DFT results

compound & space group & system & functional & remark & result \\
\hline
YbGa2Al2 & I4/mmm & (100) slab, thickness t = 4.1 Å & rVV10 & doubtful & electronic density of states near the Fermi level (within about 0.2 eV) 0.501 states/eV per atom \\
Ru2IrCuAl2 & P4/mmm & - & BEEF-vdW & - & electronic density of states near the Fermi level (within about 0.2 eV) 1.049 states/eV per atom; isotropic shear modulus μ (Hill approximation) 104.4 GPa; Hill-averaged Young's modulus 267.6 GPa; single-crystal elastic constant C11 306.5 GPa; single-crystal elastic constant C12 157.2 GPa; single-crystal elastic constant C13 156.8 GPa \\
BaCuSn & C2/m & (010) slab, thickness t = 8.7 Å & N12 & - & electronic density of states near the Fermi level (within about 0.2 eV) 0.447 states/eV per atom \\
Sc3Ru2Ni & P4/mmm & (110) surface, 4.5 Å film & WC & - & electronic density of states near the Fermi level (within about 0.2 eV) 0.802 states/eV per atom \\
Ti4In2C & I4_1/amd & (001) slab, thickness t = 12.7 Å & PBEsol & - & electronic density of states near the Fermi level (within about 0.2 eV) 1.000 states/eV per atom \\
LaScAgGa & F-43m & (110) slab, thickness t = 7.6 Å & PBEsol & - & electronic density of states near the Fermi level (within about 0.2 eV) 1.069 states/eV per atom \\
Pt4Zn3Ga & I4/mmm & (100) slab, thickness t = 10.0 Å & HISS & - & electronic density of states near the Fermi level (within about 0.2 eV) 0.284 states/eV per atom \\
Zr2CoGa & P2_1/m & - & MVS & - & electronic density of states near the Fermi level (within about 0.2 eV) 0.658 states/eV per atom \\
Rh5CuAl6 & Immm & (001) slab, thickness t = 12.8 Å & vdW-DF3-opt1 & - & electronic density of states near the Fermi level (within about 0.2 eV) 0.382 states/eV per atom \\
Pd5Cu4 & I4/mmm & - & SOGGA & - & electronic density of states near the Fermi level (within about 0.2 eV) 0.826 states/eV per atom \\
TiNbWAl & P4mm & (110) slab, thickness t = 9.2 Å & TM & - & electronic density of states near the Fermi level (within about 0.2 eV) 0.830 states/eV per atom \\
YScIrNi & F-43m & (110) slab, thickness t = 4.6 Å & HISS & - & electronic density of states near the Fermi level (within about 0.2 eV) 0.636 states/eV per atom \\
Sc4ZrRh & C2/m & (110) slab, thickness t = 9.4 Å & PBEsol & - & electronic density of states near the Fermi level (within about 0.2 eV) 1.233 states/eV per atom \\
MgNi2Al & Fm-3m & (110) slab, thickness t = 4.1 Å & mBEEF & - & electronic density of states near the Fermi level (within about 0.2 eV) 0.596 states/eV per atom \\
BaAuGa2 & - & (11-20)-oriented film, roughly 9 angstroms thick, using the ordered phase's crystallographic axes, outermost gallium atoms replaced by aluminum & r2SCAN & - & electronic density of states near the Fermi level (within about 0.2 eV) 0.523 states/eV per atom \\
Pt2Se3Te & P2/m & two-dimensional structure, 2L & optB88-vdW & - & electronic density of states near the Fermi level (within about 0.2 eV) 0.216 states/eV per atom \\